According to PBEsol, the (101) surface of Ti2Ag [I4/mmm] (14.1 Å film) has a specific surface energy of 2.07 J/m2.

According to r2SCAN, ordered Mg0.5Zn0.5Zr2(110) surface [P4/mmm, tetragonal] (t_film = 6.6 Å) has a specific surface energy of 1.63 J/m2.

According to PBEsol, Sr2NiO3Cl(100) surface [P4/nmm, tetragonal] (t_film = 9.5 Å) has a specific surface energy of 0.88 J/m2.

According to PBEsol, Ti6In2O(111) surface [Fm-3m, cubic] (t_film = 9.5 Å) has a specific surface energy of 2.09 J/m2.

At the HSE06 level, Mg3AuAg2(101) surface [P4/mmm, tetragonal] (t_film = 9.3 Å) (remark: doubtful: it includes the strain energy of another functional's geometry) shows a specific surface energy of 1.08 J/m2.

According to optB88-vdW, AlBAs2(11-20) surface [R3m, rhombohedral] (t_film = 7.3 Å) (remark: doubtful: it includes the strain energy of another functional's geometry) has a specific surface energy of 0.71 J/m2.

At the r2SCAN level, CaFeO2Cl(100) surface [C2/m, monoclinic] (t_film = 14.1 Å) (remark: not the ground state) shows a specific surface energy of 0.74 J/m2.

According to PBEsol, ScHfN(11-20) surface [P3m1, trigonal] (t_film = 4.8 Å) has a specific surface energy of 2.11 J/m2.

At the PBEsol level, Au3In3Sn2(110) surface [Pmm2, orthorhombic] (t_film = 9.5 Å) shows a specific surface energy of 0.52 J/m2.

According to mBEEF, Ir3Si(101) surface [I4/mcm, tetragonal] (t_film = 6.6 Å) (remark: doubtful: it includes the strain energy of another functional's geometry) has a specific surface energy of 2.54 J/m2.

At the PBEsol level, CaAs2(010) surface [Pnma, orthorhombic] (t_film = 3.8 Å) shows a specific surface energy of 0.70 J/m2.

According to r²SCAN+rVV10, a (001) slab of NiSb2 (nickel diantimonide) [Pa-3, cubic] (t_film = 9.3 Å) has a specific surface energy of 0.78 J/m2.

At the SevenNet-l3i5 (machine-learned potential) level, IrCo2(11-20) surface [P-6m2, hexagonal] (t_film = 3.9 Å) (remark: not the ground state) shows a specific surface energy of 2.72 J/m2.

According to MACE-MPA-0 (machine-learned potential), Zr6PtPd(100) surface [I4/mmm, tetragonal] (t_film = 7.0 Å) has a specific surface energy of 1.46 J/m2.

According to r²SCAN+SOC, the (11-20) surface of Hf3ZrC2N2 [R3m] (4.8 Å film) (remark: doubtful: it includes the strain energy of another functional's geometry) has a specific surface energy of 3.53 J/m2.

According to r²SCAN+D3(BJ), ordered GaP0.6Sb0.4(010) surface [Imm2, orthorhombic] (t_film = 10.1 Å) has a specific surface energy of 0.72 J/m2.